First-principles data

CoZr3 (Cmcm, No. 63) by r2SCAN+rVV10 → computed energy band gap 0.00 eV
corundum-type indium oxide (R-3c, No. 167), Sc(In) center, 1-in-16 replacement by DFT-PBEsol → substitution energy E_sub -4.79 eV
HfNiPdSn (F-43m, No. 216) by PET-OMat-S (machine-learned potential) → ΔH_mix relative to HfPd2Sn (Fm-3m) and HfNi2Sn (Fm-3m) 34.24 meV/atom
MgHfNiZn (F-43m) by DFT-PBEsol → heat of formation -0.25 eV/atom
AlGa2InP4 (P3m1, No. 156) by PBEsol+D3(BJ) (remark: doubtful: it includes the strain energy of another functional's geometry) → heat of formation -0.31 eV/atom
AgAlAuY (F-43m, No. 216), (1 1 0) facet, d_slab = 9.5 Å by optB88-vdW → vacuum work function 3.48 eV
GaPd5Y (P4/mmm, No. 123), Ga(i)^{×} center, calculated in a cell of 28 atoms by optPBE-vdW → electronic DOS in a window of about ±0.4 eV centered on the Fermi energy 0.238 states/eV per atom
HoS2Tl (R-3m, No. 166), (11-20) facet, d_slab = 4.0 Å by DFT-PBEsol (remark: not the ground state) → electron affinity 4.82 eV